Computed values

1. K2HfO3 (space group Cmcm, no. 63): r2SCAN0 volume 17.6 Å³/atom
2. La2MgZrS6 (space group P21/c): r2SCAN+rVV10 volume 22.6 Å³/atom